Relaxed structures from a DFT study of Mg on Si's site at the Si core of the basal 30° Shockley partial in SiC (P63mc)

They can include metastable forms and reference structures, such as a clean host or a free molecule. Learned potentials proposed many of the starting structures, and made any amorphous part.

The defect in the dipole's cell (C448MgSi447, charge -1, net moment 1 μB), relaxed in r2SCAN:
896
Lattice="19.1785 -20.1684 -0.681 18.2296 20.1684 0.7312 0 0 12.3107" pbc="T T T"
C 20.703 -0.31 0.018
Si 11.868 0.265 0.049
Si 17.144 0.311 0.038
Si 20.817 -2.198 0.142
C 15.393 -0.33 0.092
C 17.274 -17.956 0.182
Si 20.835 -17.332 0.19
C 20.888 -15.442 0.245
C 20.894 -5.354 0.246
Si 19.104 -4.728 0.233
C 19.049 -2.833 0.164
C 24.441 -2.793 0.2
Si 15.49 -2.219 0.197
Si 26.232 -2.136 0.232
C 15.555 -15.432 0.278
Si 19.113 -14.809 0.255
C 19.141 -12.913 0.287
C 24.502 -12.928 0.313
Si 15.584 -12.288 0.322
Si 20.925 -12.29 0.289
C 15.593 -10.402 0.324
C 20.931 -10.399 0.302
Si 17.369 -9.772 0.302
Si 22.713 -9.764 0.323
C 17.361 -7.879 0.286
C 22.704 -7.865 0.318
Si 15.582 -7.26 0.3
Si 20.918 -7.244 0.286
C 15.561 -5.375 0.274
Si 13.781 -4.756 0.313
Si 24.476 -4.692 0.286
C 13.74 -2.862 0.278
Si 10.249 -2.318 0.338
C 13.807 -12.901 0.361
C 10.257 -10.388 0.427
C 26.287 -10.406 0.384
Si 12.036 -9.774 0.375
C 12.033 -7.891 0.357
Si 10.252 -7.285 0.418
Si 26.284 -7.21 0.394
C 10.248 -5.413 0.422
C 26.28 -5.302 0.363
Si 28.07 -9.768 0.45
C 28.066 -7.858 0.476
Si 8.478 -4.785 0.496
Si 29.893 -4.703 0.537
C 8.486 -2.906 0.535
C 31.674 -5.355 0.591
C 29.943 -2.819 0.584
Si 4.997 -2.222 0.649
Si 8.667 0.248 0.592
C 3.22 -2.844 0.663
Si 31.751 -2.181 0.677
C 5.075 -0.327 0.747
C 31.91 -0.289 0.794
Si 3.326 0.312 0.773
Si 35.425 0.321 0.826
Si 30.151 0.34 0.888
C 3.426 2.203 0.87
Si 7.05 2.787 0.937
Si 33.74 2.845 0.95
C 8.847 2.114 0.989
C 30.211 2.246 1.008
C 7.09 4.684 0.995
Si 5.303 5.338 0.962
Si 7.111 7.86 1.04
C 28.497 4.834 1.15
Si 10.698 5.297 1.123
Si 32.017 5.375 1.063
C 10.69 7.211 1.124
Si 28.473 2.955 1.166
C 26.709 7.301 1.235
Si 12.472 7.853 1.206
Si 28.488 7.904 1.172
C 12.464 9.752 1.215
Si 24.926 10.399 1.229
C 24.928 12.282 1.223
Si 12.472 12.923 1.246
C 24.994 2.255 1.333
C 12.497 4.683 1.26
C 23.178 4.756 1.33
Si 16.078 5.349 1.331
Si 21.405 5.372 1.348
Si 26.714 5.418 1.251
C 16.052 7.246 1.285
C 21.382 7.266 1.313
Si 17.828 7.876 1.306
Si 23.152 7.899 1.288
C 17.817 9.765 1.293
C 23.148 9.78 1.266
Si 14.248 10.39 1.261
Si 19.596 10.399 1.293
C 14.253 12.289 1.28
C 19.603 12.293 1.299
Si 17.827 12.916 1.307
Si 23.158 12.909 1.27
C 17.852 14.805 1.336
C 23.173 14.792 1.3
Si 16.079 15.44 1.334
Si 21.409 15.431 1.335
C 14.339 2.19 1.427
C 19.703 2.216 1.437
Si 12.524 2.786 1.357
Si 17.918 2.837 1.433
Si 23.227 2.863 1.386
C 17.864 4.726 1.363
C 16.133 17.334 1.393
Si 17.921 17.964 1.412
C 23.331 -0.295 1.532
Si 19.805 0.319 1.544
Si 25.083 0.349 1.514
C 18.008 19.859 1.488
C 18.055 -0.322 1.581
Si 14.451 0.298 1.605
C 19.933 -17.959 1.714
Si 18.167 -17.329 1.731
C 16.391 -2.846 1.736
C 21.724 -2.825 1.701
Si 18.148 -2.21 1.691
Si 23.5 -2.18 1.706
C 12.661 -0.351 1.697
C 18.217 -15.439 1.787
Si 16.446 -14.805 1.817
Si 21.792 -14.815 1.793
C 21.819 -12.917 1.826
Si 18.251 -12.29 1.831
Si 23.606 -12.294 1.849
C 18.26 -10.401 1.839
Si 20.038 -9.768 1.838
C 14.694 -7.879 1.848
C 20.029 -7.873 1.826
Si 18.247 -7.253 1.818
C 18.223 -5.365 1.783
C 23.576 -5.345 1.819
Si 16.44 -4.739 1.795
Si 21.781 -4.719 1.78
C 27.203 -2.724 1.837
Si 12.827 -2.234 1.81
C 16.472 -12.911 1.851
Si 12.923 -12.275 1.911
C 12.928 -10.395 1.905
C 23.609 -10.398 1.869
Si 14.702 -9.771 1.866
Si 25.393 -9.761 1.914
C 25.386 -7.852 1.921
Si 12.913 -7.266 1.884
Si 23.595 -7.234 1.861
C 12.893 -5.378 1.869
Si 11.113 -4.758 1.945
Si 27.187 -4.648 1.913
Si 9.364 -9.774 1.975
C 9.362 -7.897 1.962
Si 7.589 -7.276 2.022
Si 28.963 -7.223 2.033
C 7.597 -5.4 2.045
C 28.973 -5.322 2.049
C 11.066 -2.831 1.952
Si 5.838 -4.75 2.104
Si 7.665 -2.259 2.117
Si 29.08 -2.154 2.134
Si 32.577 -4.719 2.154
C 5.876 -2.856 2.162
C 32.629 -2.823 2.217
Si 2.347 -2.208 2.212
C 7.827 -0.367 2.195
Si 34.428 -2.199 2.258
C 2.422 -0.314 2.289
Si 0.669 0.319 2.31
Si 6.026 0.287 2.275
C 29.445 -0.381 2.38
C 34.529 -0.305 2.354
Si 32.766 0.328 2.379
C 6.126 2.174 2.443
Si 4.344 2.82 2.426
C 32.85 2.221 2.483
Si 31.091 2.86 2.55
C 4.395 4.713 2.485
Si 9.781 2.727 2.62
C 9.791 4.645 2.625
C 31.127 4.754 2.607
Si 8.001 5.309 2.558
C 8.008 7.22 2.584
Mg 27.648 0.481 2.662
C 27.606 2.506 2.701
Si 29.367 5.418 2.69
C 29.378 7.301 2.702
Si 9.792 7.849 2.652
C 9.786 9.753 2.679
Si 11.568 10.392 2.745
Si 25.863 2.931 2.835
C 25.807 4.816 2.807
Si 13.396 5.329 2.801
C 13.375 7.23 2.761
C 24.036 7.293 2.825
Si 15.154 7.866 2.812
Si 20.493 7.884 2.849
Si 25.816 7.903 2.78
C 15.144 9.758 2.807
C 20.485 9.772 2.831
C 25.814 9.78 2.76
Si 16.925 10.395 2.829
Si 22.262 10.403 2.811
C 11.568 12.298 2.77
C 16.931 12.291 2.841
C 22.267 12.292 2.811
Si 15.151 12.917 2.829
Si 20.495 12.915 2.839
C 11.607 2.136 2.898
C 22.35 2.229 2.942
C 15.19 4.713 2.871
C 20.524 4.737 2.9
Si 18.746 5.36 2.895
Si 24.049 5.407 2.852
C 18.719 7.256 2.853
C 15.177 14.808 2.858
C 20.516 14.802 2.868
Si 18.748 15.436 2.885
C 18.796 17.33 2.941
C 17.036 2.206 2.982
Si 15.239 2.824 2.954
Si 20.577 2.846 2.962
C 15.402 -0.334 3.136
C 20.689 -0.314 3.102
C 25.852 -0.331 3.06
Si 17.149 0.31 3.095
Si 22.44 0.33 3.063
C 19.044 -2.835 3.245
Si 20.81 -2.201 3.221
C 17.273 -17.956 3.26
Si 20.837 -17.333 3.265
C 20.889 -15.442 3.322
Si 19.114 -14.809 3.331
C 15.562 -5.375 3.348
C 20.892 -5.357 3.325
Si 19.103 -4.729 3.312
C 13.741 -2.866 3.335
C 24.413 -2.83 3.278
Si 15.49 -2.222 3.262
Si 26.19 -2.12 3.293
Si 11.792 0.255 3.298
C 15.555 -15.432 3.355
C 13.808 -12.9 3.439
C 19.142 -12.913 3.365
C 24.499 -12.925 3.39
Si 15.585 -12.288 3.397
Si 20.925 -12.29 3.366
C 15.593 -10.402 3.398
C 20.931 -10.4 3.38
Si 17.369 -9.772 3.378
Si 22.713 -9.765 3.401
C 12.033 -7.89 3.434
C 17.362 -7.879 3.362
C 22.703 -7.866 3.397
Si 15.583 -7.26 3.377
Si 20.917 -7.246 3.364
C 26.274 -5.308 3.439
Si 13.782 -4.758 3.386
Si 24.463 -4.706 3.363
C 10.257 -10.386 3.506
C 26.287 -10.406 3.462
Si 12.037 -9.773 3.451
Si 28.07 -9.769 3.528
Si 10.252 -7.287 3.486
Si 26.283 -7.212 3.47
C 10.247 -5.415 3.493
C 28.065 -7.86 3.553
Si 8.476 -4.791 3.585
Si 29.889 -4.705 3.627
C 8.474 -2.917 3.646
Si 10.228 -2.316 3.599
C 31.672 -5.354 3.671
C 3.221 -2.844 3.734
C 29.936 -2.824 3.698
Si 4.999 -2.221 3.718
Si 31.741 -2.184 3.765
C 5.084 -0.327 3.79
Si 3.33 0.312 3.83
Si 8.594 0.262 3.841
C 31.889 -0.292 3.928
Si 30.125 0.34 3.944
Si 35.425 0.321 3.905
C 3.429 2.202 3.944
Si 7.036 2.803 4.021
Si 33.739 2.846 4.026
Si 5.3 5.343 4.04
C 8.812 2.138 4.085
C 30.207 2.241 4.09
C 7.082 4.694 4.074
Si 32.017 5.375 4.139
Si 7.111 7.86 4.117
C 10.218 -0.507 4.161
Si 28.468 2.951 4.201
Si 10.7 5.297 4.197
C 10.69 7.21 4.2
C 12.503 4.688 4.331
C 28.496 4.832 4.258
Si 26.713 5.419 4.32
C 26.709 7.303 4.314
Si 12.473 7.852 4.284
Si 28.488 7.907 4.251
C 12.464 9.752 4.293
C 23.148 9.78 4.346
Si 14.248 10.39 4.339
Si 24.926 10.4 4.306
C 24.928 12.283 4.3
Si 12.471 12.923 4.323
Si 23.158 12.909 4.346
C 24.984 2.257 4.402
Si 12.537 2.796 4.428
C 17.862 4.725 4.442
C 23.175 4.757 4.407
Si 16.076 5.348 4.409
Si 21.403 5.373 4.426
C 16.051 7.245 4.363
C 21.381 7.267 4.391
Si 17.827 7.876 4.384
Si 23.152 7.9 4.365
C 17.817 9.765 4.371
Si 19.596 10.399 4.371
C 14.253 12.289 4.358
C 19.603 12.293 4.377
Si 17.827 12.916 4.385
C 17.852 14.805 4.414
C 23.174 14.793 4.373
Si 16.079 15.439 4.412
Si 21.409 15.432 4.41
Si 25.054 0.347 4.525
C 14.357 2.191 4.499
C 19.7 2.215 4.517
Si 17.915 2.835 4.512
Si 23.223 2.865 4.458
C 16.134 17.334 4.47
Si 17.922 17.964 4.489
C 23.307 -0.297 4.63
Si 19.793 0.318 4.626
C 18.008 19.859 4.568
C 18.036 -0.321 4.663
Si 14.537 0.297 4.667
C 19.936 -17.96 4.791
Si 18.169 -17.329 4.808
C 16.379 -2.843 4.815
C 21.717 -2.828 4.782
Si 18.14 -2.21 4.77
Si 23.489 -2.181 4.773
C 12.847 -0.366 4.754
C 18.218 -15.439 4.865
Si 16.447 -14.805 4.894
Si 21.789 -14.811 4.872
C 16.472 -12.91 4.928
C 21.817 -12.914 4.904
Si 18.251 -12.29 4.909
Si 23.605 -12.294 4.928
C 18.259 -10.401 4.917
C 23.609 -10.399 4.948
Si 14.708 -9.775 4.943
Si 20.038 -9.768 4.916
C 14.706 -7.891 4.925
C 20.028 -7.873 4.905
Si 18.245 -7.253 4.896
Si 23.594 -7.236 4.942
C 12.927 -5.418 4.946
C 18.22 -5.365 4.862
C 23.573 -5.348 4.904
Si 16.435 -4.737 4.874
Si 21.778 -4.721 4.859
C 27.183 -2.739 4.906
Si 12.873 -2.261 4.883
Si 12.926 -12.27 4.989
C 12.93 -10.392 4.983
Si 25.393 -9.761 4.992
C 9.364 -7.889 5.041
C 25.386 -7.852 5
Si 12.93 -7.286 4.961
Si 11.153 -4.837 5.019
Si 27.18 -4.658 4.985
C 11.166 -3.008 5.021
Si 9.365 -9.77 5.053
Si 7.587 -7.278 5.102
Si 28.961 -7.227 5.111
C 7.589 -5.404 5.125
C 28.967 -5.33 5.129
Si 5.828 -4.756 5.183
Si 32.581 -4.722 5.23
C 5.843 -2.869 5.241
Si 7.602 -2.251 5.198
Si 29.012 -2.153 5.207
C 32.64 -2.829 5.294
Si 2.355 -2.209 5.29
Si 34.434 -2.2 5.335
C 7.615 -0.358 5.295
C 2.441 -0.313 5.365
C 34.54 -0.306 5.434
Si 0.678 0.318 5.386
Si 5.929 0.303 5.366
C 29.152 -0.261 5.471
Si 32.785 0.333 5.458
C 6.102 2.188 5.523
Si 4.334 2.832 5.506
C 32.853 2.224 5.562
Si 31.094 2.863 5.62
C 4.389 4.72 5.563
Si 8.002 5.31 5.635
Si 9.8 2.74 5.687
C 9.797 4.652 5.702
C 31.131 4.755 5.685
C 8.008 7.221 5.662
Si 9.793 7.849 5.73
C 27.589 2.378 5.769
Si 29.376 5.433 5.765
C 13.373 7.228 5.84
C 29.382 7.309 5.783
C 9.786 9.753 5.757
C 25.815 9.782 5.838
Si 11.568 10.392 5.822
C 11.568 12.298 5.848
C 10.244 -0.515 5.9
Si 25.833 2.924 5.899
C 25.821 4.799 5.882
Si 13.393 5.326 5.882
Si 24.052 5.4 5.927
C 18.72 7.256 5.931
C 24.041 7.287 5.902
Si 15.153 7.865 5.89
Si 20.494 7.884 5.927
Si 25.818 7.905 5.856
C 15.143 9.758 5.885
C 20.485 9.772 5.909
Si 16.925 10.394 5.907
Si 22.262 10.404 5.889
C 16.931 12.29 5.919
C 22.268 12.293 5.889
Si 15.152 12.916 5.906
Si 20.495 12.916 5.916
C 15.179 14.806 5.935
C 20.518 14.803 5.946
C 11.637 2.154 5.958
C 22.352 2.23 6.023
Si 15.236 2.823 6.035
Si 20.577 2.847 6.04
C 15.189 4.713 5.952
C 20.525 4.737 5.978
Si 18.746 5.361 5.972
Si 18.749 15.437 5.962
C 18.8 17.331 6.018
C 25.93 -0.286 6.073
Si 22.435 0.333 6.141
Si 27.578 0.556 6.127
C 17.033 2.206 6.065
C 15.393 -0.33 6.248
C 20.687 -0.313 6.187
Si 11.868 0.265 6.204
Si 17.144 0.311 6.195
C 17.275 -17.955 6.338
Si 20.836 -17.332 6.345
C 19.044 -2.836 6.322
Si 20.809 -2.2 6.3
C 15.557 -15.432 6.433
C 20.889 -15.442 6.4
Si 19.114 -14.808 6.409
C 19.142 -12.913 6.443
Si 20.925 -12.29 6.445
C 17.361 -7.879 6.442
Si 20.917 -7.245 6.443
C 15.561 -5.375 6.43
C 20.892 -5.356 6.405
Si 19.102 -4.729 6.39
Si 24.468 -4.699 6.439
C 13.74 -2.862 6.434
C 24.422 -2.805 6.351
Si 15.49 -2.219 6.353
Si 26.201 -2.137 6.36
C 13.809 -12.9 6.517
C 24.501 -12.928 6.468
Si 15.586 -12.287 6.477
C 15.593 -10.402 6.479
C 20.931 -10.399 6.458
C 26.287 -10.406 6.54
Si 12.036 -9.773 6.53
Si 17.369 -9.771 6.457
Si 22.713 -9.764 6.481
C 12.033 -7.89 6.512
C 22.703 -7.866 6.478
Si 15.582 -7.26 6.455
Si 26.282 -7.212 6.549
C 26.275 -5.304 6.519
Si 13.781 -4.755 6.469
Si 10.249 -2.318 6.493
C 10.256 -10.386 6.584
Si 28.069 -9.769 6.606
C 28.064 -7.86 6.632
Si 10.252 -7.285 6.573
C 10.249 -5.412 6.578
C 31.671 -5.351 6.746
Si 8.478 -4.785 6.651
Si 29.89 -4.698 6.692
C 8.486 -2.906 6.691
C 29.937 -2.801 6.748
Si 8.667 0.248 6.747
C 3.22 -2.844 6.818
Si 4.998 -2.222 6.804
Si 31.752 -2.19 6.831
C 5.075 -0.327 6.901
Si 3.327 0.312 6.928
C 31.883 -0.295 6.972
Si 30.14 0.347 7.028
Si 35.429 0.322 6.982
C 3.427 2.203 7.025
C 8.847 2.114 7.144
Si 7.05 2.787 7.092
Si 33.742 2.847 7.104
Si 5.303 5.338 7.117
C 30.205 2.245 7.164
C 7.09 4.684 7.15
Si 32.02 5.375 7.217
Si 7.111 7.86 7.195
Si 28.48 2.973 7.284
C 28.494 4.831 7.317
Si 10.698 5.297 7.278
C 10.69 7.21 7.279
Si 28.489 7.908 7.329
C 12.497 4.683 7.416
Si 26.712 5.419 7.398
C 16.052 7.246 7.441
C 26.71 7.3 7.39
Si 12.472 7.853 7.362
Si 23.155 7.896 7.443
C 12.464 9.752 7.371
C 17.817 9.765 7.449
C 23.149 9.777 7.423
Si 14.248 10.39 7.417
Si 19.596 10.399 7.449
Si 24.926 10.399 7.385
C 14.252 12.29 7.435
C 24.928 12.282 7.379
Si 12.47 12.924 7.4
Si 23.158 12.909 7.426
C 24.997 2.253 7.484
Si 12.524 2.786 7.512
Si 23.224 2.863 7.538
C 17.864 4.726 7.519
C 23.182 4.754 7.485
Si 16.077 5.35 7.487
Si 21.406 5.372 7.504
C 21.383 7.265 7.468
Si 17.828 7.876 7.462
C 19.603 12.293 7.455
Si 17.827 12.915 7.462
C 17.853 14.805 7.491
C 23.174 14.792 7.455
Si 16.08 15.439 7.489
Si 21.409 15.431 7.49
C 16.135 17.333 7.548
Si 25.072 0.353 7.616
C 14.339 2.19 7.582
C 19.703 2.216 7.595
Si 17.917 2.837 7.59
Si 17.923 17.964 7.567
C 18.01 19.859 7.644
C 18.053 -0.322 7.743
C 23.339 -0.298 7.704
Si 19.802 0.32 7.708
Si 18.147 -2.21 7.849
Si 14.451 0.298 7.76
C 19.935 -17.958 7.869
Si 18.169 -17.327 7.885
C 18.218 -15.438 7.942
Si 21.793 -14.815 7.949
C 18.223 -5.365 7.941
Si 21.78 -4.718 7.937
C 16.39 -2.846 7.893
C 21.725 -2.823 7.86
Si 23.499 -2.182 7.856
C 12.661 -0.351 7.852
Si 16.448 -14.804 7.972
C 16.473 -12.91 8.006
C 21.819 -12.917 7.981
Si 18.252 -12.289 7.987
Si 23.606 -12.294 8.005
C 18.26 -10.401 7.994
C 23.609 -10.398 8.025
Si 14.702 -9.771 8.021
Si 20.038 -9.768 7.994
C 14.694 -7.879 8.003
C 20.029 -7.873 7.983
Si 12.913 -7.266 8.039
Si 18.247 -7.252 7.974
Si 23.596 -7.231 8.02
C 12.893 -5.378 8.024
C 23.578 -5.337 7.982
Si 16.44 -4.739 7.952
C 27.204 -2.722 7.98
Si 12.827 -2.234 7.965
Si 12.925 -12.274 8.066
C 12.928 -10.395 8.061
Si 9.364 -9.773 8.131
Si 25.393 -9.76 8.07
C 9.361 -7.896 8.118
C 25.385 -7.851 8.078
Si 11.113 -4.758 8.1
Si 27.188 -4.654 8.062
C 11.066 -2.831 8.107
Si 7.588 -7.276 8.178
Si 28.963 -7.224 8.187
C 7.597 -5.4 8.201
C 28.973 -5.321 8.202
Si 5.838 -4.75 8.26
Si 32.58 -4.721 8.308
C 5.876 -2.856 8.317
Si 7.665 -2.259 8.272
Si 29.053 -2.159 8.287
C 32.635 -2.826 8.37
Si 2.348 -2.208 8.367
Si 34.433 -2.2 8.412
C 7.827 -0.367 8.35
C 2.424 -0.314 8.444
Si 6.026 0.287 8.431
C 34.53 -0.305 8.506
Si 0.672 0.319 8.464
Si 32.77 0.331 8.535
Si 27.643 0.55 8.498
C 29.286 -0.293 8.578
C 6.126 2.174 8.598
C 32.851 2.222 8.636
Si 4.344 2.82 8.582
C 4.395 4.713 8.64
Si 31.096 2.864 8.705
Si 8.001 5.309 8.714
C 8.008 7.22 8.739
Si 9.781 2.727 8.775
C 9.791 4.645 8.781
C 31.129 4.754 8.761
Si 29.372 5.421 8.846
Si 9.792 7.849 8.808
C 9.787 9.753 8.835
C 27.626 2.371 8.855
C 13.375 7.23 8.916
C 29.379 7.3 8.858
Si 25.819 7.902 8.935
C 25.815 9.778 8.916
Si 11.568 10.392 8.9
C 11.568 12.299 8.925
Si 25.856 2.916 8.988
C 15.19 4.713 9.026
C 25.83 4.792 8.959
Si 13.395 5.329 8.957
Si 24.057 5.395 9.007
C 18.721 7.255 9.008
C 24.044 7.282 8.98
Si 15.154 7.866 8.967
Si 20.495 7.884 9.005
C 15.143 9.759 8.962
C 20.485 9.771 8.987
Si 16.925 10.394 8.985
Si 22.262 10.402 8.967
C 16.931 12.291 8.996
C 22.267 12.291 8.967
Si 15.151 12.916 8.984
Si 20.495 12.915 8.994
C 15.178 14.807 9.013
C 20.517 14.802 9.024
Si 18.749 15.436 9.04
C 11.606 2.136 9.054
C 17.035 2.206 9.138
C 22.357 2.23 9.1
Si 15.239 2.824 9.11
Si 20.578 2.846 9.118
C 20.527 4.736 9.056
Si 18.747 5.36 9.05
C 18.797 17.33 9.096
C 26.066 -0.244 9.174
Si 22.456 0.335 9.225
C 15.4 -0.334 9.293
C 20.703 -0.31 9.265
Si 17.146 0.311 9.253
C 17.275 -17.955 9.413
Si 20.837 -17.333 9.421
C 19.049 -2.833 9.402
C 24.448 -2.787 9.427
Si 15.49 -2.222 9.418
Si 20.816 -2.198 9.38
Si 26.24 -2.118 9.449
C 15.557 -15.431 9.509
C 20.889 -15.442 9.477
Si 19.114 -14.809 9.487
C 19.142 -12.913 9.521
C 24.5 -12.925 9.546
Si 20.925 -12.29 9.522
C 20.932 -10.399 9.535
Si 17.369 -9.772 9.534
C 17.361 -7.879 9.518
Si 15.582 -7.261 9.533
Si 20.917 -7.244 9.521
C 15.561 -5.375 9.504
C 20.894 -5.354 9.483
Si 13.782 -4.758 9.541
Si 19.104 -4.728 9.468
Si 24.478 -4.688 9.517
C 13.74 -2.866 9.491
Si 11.791 0.255 9.453
C 13.809 -12.9 9.593
Si 15.586 -12.287 9.553
C 15.593 -10.402 9.554
C 26.287 -10.405 9.618
Si 12.036 -9.774 9.607
Si 22.713 -9.763 9.558
C 12.033 -7.891 9.589
C 22.704 -7.863 9.554
Si 10.252 -7.287 9.642
Si 26.284 -7.211 9.626
C 10.247 -5.415 9.648
C 26.281 -5.301 9.594
C 10.256 -10.386 9.66
Si 28.07 -9.768 9.683
C 28.065 -7.859 9.708
Si 8.476 -4.79 9.74
C 31.673 -5.353 9.825
Si 29.893 -4.702 9.774
C 8.473 -2.917 9.801
C 29.941 -2.809 9.833
Si 10.228 -2.316 9.754
C 3.221 -2.844 9.89
Si 4.999 -2.221 9.873
Si 31.754 -2.187 9.917
C 5.084 -0.327 9.945
Si 3.331 0.312 9.986
Si 8.594 0.262 9.996
C 31.882 -0.294 10.062
Si 35.431 0.322 10.057
Si 30.131 0.352 10.118
C 3.429 2.202 10.1
C 8.812 2.138 10.241
C 30.215 2.242 10.248
Si 7.036 2.803 10.177
Si 33.743 2.849 10.181
C 7.082 4.694 10.229
Si 5.3 5.343 10.196
C 10.217 -0.507 10.316
Si 32.02 5.376 10.295
Si 7.111 7.86 10.273
Si 28.485 2.935 10.375
C 28.492 4.809 10.396
Si 10.7 5.297 10.352
C 10.69 7.211 10.355
Si 12.473 7.852 10.439
Si 28.489 7.907 10.406
C 12.464 9.752 10.448
C 12.502 4.688 10.487
Si 26.715 5.412 10.481
C 16.051 7.245 10.518
C 21.384 7.265 10.546
C 26.711 7.295 10.468
Si 17.828 7.876 10.54
Si 23.156 7.895 10.521
C 17.817 9.765 10.526
C 23.149 9.777 10.5
Si 14.248 10.39 10.494
Si 19.596 10.399 10.527
Si 24.927 10.399 10.461
C 14.253 12.29 10.513
C 19.603 12.292 10.533
C 24.928 12.283 10.456
Si 12.471 12.923 10.479
Si 17.827 12.915 10.54
Si 23.158 12.909 10.501
C 23.174 14.793 10.528
C 25.004 2.263 10.56
Si 12.537 2.796 10.583
Si 23.228 2.864 10.616
C 17.863 4.725 10.597
C 23.184 4.754 10.563
Si 16.076 5.348 10.564
Si 21.407 5.372 10.582
C 17.853 14.804 10.57
Si 16.08 15.439 10.567
Si 21.409 15.431 10.566
C 16.135 17.333 10.624
Si 17.923 17.964 10.644
Si 25.141 0.376 10.697
C 14.355 2.191 10.654
C 19.701 2.216 10.672
Si 17.915 2.835 10.668
C 18.011 19.859 10.72
C 18.038 -0.319 10.818
C 23.384 -0.287 10.771
Si 14.535 0.298 10.823
Si 19.796 0.32 10.782
C 19.936 -17.96 10.946
C 21.737 -2.818 10.935
Si 18.142 -2.208 10.926
Si 23.515 -2.173 10.934
C 12.846 -0.366 10.909
Si 18.169 -17.33 10.963
C 18.218 -15.439 11.02
Si 21.789 -14.811 11.027
C 18.22 -5.364 11.017
Si 16.435 -4.737 11.029
Si 21.785 -4.714 11.013
C 16.38 -2.842 10.97
Si 12.872 -2.261 11.039
Si 16.446 -14.805 11.051
C 16.472 -12.91 11.084
C 21.818 -12.914 11.06
Si 12.925 -12.273 11.143
Si 18.251 -12.29 11.065
Si 23.606 -12.294 11.083
C 12.929 -10.393 11.138
C 18.259 -10.401 11.072
C 23.61 -10.398 11.103
Si 14.707 -9.776 11.099
Si 20.038 -9.768 11.071
Si 25.393 -9.76 11.147
C 14.705 -7.892 11.081
C 20.028 -7.872 11.06
Si 12.93 -7.286 11.117
Si 18.245 -7.252 11.052
Si 23.597 -7.229 11.096
C 12.927 -5.418 11.101
C 23.582 -5.334 11.056
Si 27.188 -4.657 11.143
C 27.2 -2.73 11.064
Si 9.365 -9.771 11.209
C 9.364 -7.889 11.196
C 25.387 -7.849 11.154
Si 11.153 -4.838 11.174
C 11.166 -3.008 11.177
Si 7.587 -7.278 11.257
Si 28.963 -7.227 11.265
C 7.589 -5.404 11.281
C 28.972 -5.328 11.279
Si 5.828 -4.756 11.338
Si 32.581 -4.722 11.387
C 5.843 -2.869 11.397
C 32.64 -2.829 11.447
Si 7.601 -2.251 11.354
Si 2.354 -2.209 11.445
Si 29.034 -2.159 11.363
Si 34.435 -2.199 11.489
C 7.615 -0.358 11.45
C 2.441 -0.313 11.521
Si 0.678 0.318 11.542
Si 5.929 0.303 11.522
C 29.208 -0.279 11.608
C 34.545 -0.305 11.578
Si 32.792 0.334 11.603
C 6.101 2.188 11.678
C 32.857 2.226 11.712
Si 4.334 2.832 11.662
C 4.389 4.72 11.718
Si 9.8 2.74 11.843
Si 31.099 2.864 11.788
C 31.131 4.756 11.837
Si 8.002 5.31 11.791
C 8.008 7.221 11.817
C 27.603 2.378 11.924
C 9.797 4.652 11.858
Si 29.374 5.424 11.919
C 29.381 7.304 11.93
Si 9.793 7.849 11.885
C 9.787 9.753 11.912
C 25.826 4.796 12.041
Si 13.393 5.326 12.037
C 13.373 7.228 11.995
Si 15.153 7.865 12.045
Si 25.82 7.903 12.013
C 15.143 9.758 12.04
C 25.816 9.781 11.992
Si 11.569 10.392 11.978
Si 22.262 10.403 12.043
C 11.569 12.298 12.003
C 22.268 12.293 12.044
C 10.243 -0.515 12.056
C 11.637 2.154 12.113
Si 25.841 2.922 12.076
C 15.189 4.713 12.107
C 20.527 4.736 12.132
Si 18.747 5.36 12.127
Si 24.055 5.398 12.088
C 18.72 7.255 12.085
C 24.042 7.285 12.059
Si 20.494 7.884 12.082
C 20.485 9.771 12.064
Si 16.925 10.394 12.062
C 16.931 12.29 12.074
Si 15.152 12.915 12.062
Si 20.495 12.916 12.071
C 15.179 14.806 12.09
C 20.518 14.803 12.101
Si 18.749 15.437 12.118
Si 27.665 0.561 12.173
C 17.033 2.206 12.219
C 22.358 2.231 12.174
Si 15.235 2.823 12.19
Si 20.58 2.846 12.194
C 18.799 17.331 12.174
C 26.014 -0.266 12.281
Si 22.458 0.335 12.289
